DFT results

Within r2SCANh, zinc-blende gallium monoarsenide (F-43m) is found to have a net magnetic moment μ of 0.0 μB per atom.
InAgBa2O4 (P4/mbm) was studied in r2SCAN meta-GGA, where its net magnetic moment μ equals 0.0 μB per atom.
Within r2SCAN+rVV10, SnGe7Te8 (R3m) is found to have a net magnetic moment μ of 0.0 μB per atom.
In5MgS8 (R-3m) was studied in r2SCAN meta-GGA, where its net magnetic moment μ equals 0.0 μB per atom.